Calculated properties

Task: estimate the r²SCAN on HSE06 geometries result for a B–Mg defect pair (B<sub>Si</sub>–Mg<sub>Si</sub>) in α-quartz SiO<sub>2</sub> (charge 0, spin 1/2, about C1 symmetry, nucleus: O with 1 O at 1.33 Å and 1 Si at 1.72 Å, 1.33 Å from the atom with the most spin) (remark: in a test radical the isotropic part was over 25% off the all-electron value).
Answer: isotropic ¹⁷O hyperfine constant A<sub>iso</sub> -45.8 MHz and axial component of the ¹⁷O hyperfine tensor, (A∥ − A<sub>iso</sub>)/2 -61.5 MHz

Task: estimate the HSE06 result for interstitial Mo in α-Al2O3 in R-3c (in its lowest form at each charge) (remark: not checked against measurements).
Answer: relaxation volume of the defect with charge 0 17.9 Å^3, rate of change of formation energy with (001) in-plane biaxial tensile strain at charge 0 -435 meV/% and dE_f/dε (uniaxial stress ∥ [100], tensile ε > 0, q = 0) -153 meV/%

Q: What does HSE06 on r²SCAN geometries give for an O atom (bonded to 2 In and 2 Ga; 2.81 Å from the defect) at an O vacancy holding two H (charge 0; as two H on metals; the missing O was bonded to 3 In and 1 Ga; nearest metals Ga at 1.9 Å, In at 2.3 Å, In at 2.4 Å, In at 2.8 Å and In at 3.6 Å) in low-density amorphous InGaZnO<sub>4</sub> (5.53 g/cm³) (remark: such values missed their lab check; a learned potential made the glass; includes a lasting rearrangement of the glass)?
A: The nuclear quadrupole coupling constant C_Q of ¹⁷O is 3.61 MHz.

Q: What does PBEsol at r²SCAN's lattice give for a Si–Ti defect pair (Si<sub>Hf</sub>–Ti<sub>Hf</sub>) in monoclinic HfO<sub>2</sub> (charge 0, C1 symmetry, local vibrational mode: the highest of 2, mainly a stretch of O-Si) (remark: its lab check passed, but had no case like this)?
A: The harmonic wavenumber is 894 1/cm.

Task: estimate the optB88-vdW//rev-vdW-DF2 result for the reaction Ru(dmpd)2* + O* → Ru(CH3C(CH2)CHC(CH2)CH2)(dmpd)* + OH* on Ru(10-15) (dmpd: 2,4-dimethylpentadienyl) (remark: this method puts whole depositions too far uphill).
Answer: ΔE<sub>rxn</sub> (species adsorbed separately) -1.14 eV

Task: estimate the r2SCAN result for Te on Si's site next to interstitial C in diamond cubic Si in Fd-3m (charge +2, C1 symmetry, local vibrational mode: the 3rd highest of 5, mostly of atoms other than the defect's C).
Answer: harmonic wavenumber 554 1/cm, harmonic frequency calculated in the 64-atom host supercell with one k-point 562 1/cm and ω<sub>harm</sub> (¹²C → ¹³C at the defect's C) 552 1/cm

Q: What does r²SCAN-D4//ωB97X-D3(BJ) give for the gas-phase dissociative electron attachment e⁻ + SiEt4 → SiEt3⁻ + C2H5 (remark: not checked against measurements)?
A: The thermochemical threshold at 0 K is 2.56 eV.

Q: What does a mean-field microkinetic model on rev-vdW-DF2 (worse than guessing on published processes) give for thermal ALD of Mo on Mo(110) from MoH2Cp2, then O2 (doses: 10 Pa for 2 s then 100 Pa for 10 s, with 5 s purges) (remark: this model missed its lab check; the model has no sink for the precursor's carbon, so any that stays limits growth; saturation is unsure, as dense layers rebuild the surface; no growth of Mo, with solid MoO2 favoured; that may be false, as this functional puts deposition too far uphill)?
A: The net Mo atom uptake per ALD cycle at 100 °C is 0.00 atoms/nm².

Task: estimate the r²SCAN+rVV10 result for polar orthorhombic (Pca21) Hf0.5Zr0.5O2 with Sc on 6.25% of the cation sites and compensating vacancies on 1.56% of the O sites ((001) film at +2% biaxial strain, one quasi-random Hf15Zr15Sc2O63 cell, lowest unconstrained path found for polarization reversal in 32 formula units) (remark: not checked against measurements; the path passes a structure below both polar states).
Answer: switching barrier E<sub>b</sub> 14.8 meV per formula unit

Task: estimate the harmonic transition-state theory on optB88-vdW//rev-vdW-DF2 result for the surface reaction SiH<sub>2</sub>_ads → SiH_ads + H_ads on single-crystal Ir(111) (remark: the same calculation in rev-vdW-DF2 missed its lab check on barriers; no saddle was found on the path).
Answer: log10 of the site-normalized backward rate constant in s⁻¹ at unit coverages, 300 °C 6.0

Q: What does r2SCAN give for the Σ3 (552)/(112)[1-10] asymmetric tilt grain boundary in bcc Fe (remark: r2SCAN probably overstates its magnetism)?
A: The shortest Fe-Fe distance is 2.27 Å.

Task: estimate the ωB97M-V without VV10//ωB97X-D3(BJ) result for gaseous NiBr (name: nickel monobromide) (remark: not checked against measurements).
Answer: mean static electronic polarizability volume α′ 7.50 Å^3

Q: What does r²SCAN+rVV10//rev-vdW-DF2 give for CHC on Ti<sub>5</sub>Si<sub>3</sub>(0001) with mixed Si/Ti termination (1.44 nm² cell) (remark: not checked against measurements; run without spin, with rev-vdW-DF2's change with spin added; the program warned about an electronic state)?
A: The average formation energy per adsorbate at a coverage of 0.7 nm⁻², relative to gas-phase CH<sub>4</sub> and H<sub>2</sub> is 1.06 eV, the average formation energy per adsorbate at a coverage of 2.8 nm⁻², relative to gas-phase CH<sub>4</sub> and H<sub>2</sub> is 1.70 eV, the average formation energy per adsorbate at a coverage of 3.5 nm⁻², relative to gas-phase CH<sub>4</sub> and H<sub>2</sub> is 2.03 eV, the average formation energy per adsorbate at a coverage of 5.6 nm⁻², relative to gas-phase CH<sub>4</sub> and H<sub>2</sub> is 2.63 eV and the average formation energy per adsorbate at a coverage of 6.9 nm⁻², relative to gas-phase CH<sub>4</sub> and H<sub>2</sub> is 2.95 eV.